DFT results

compound, symmetry, method, result
InScZnO4, R3m, LDA, volume 12 Å³ per atom
VSi5C6, P-4m2, PW91, density of states within about 0.4 eV of the Fermi level 0.203 states/eV per atom